[DFT (LDA)] BN (Fmm2): theoretical band gap = 3.22 eV [experiment: BN (hexagonal, P63/mmc): band gap = 6.4 eV (approximate)]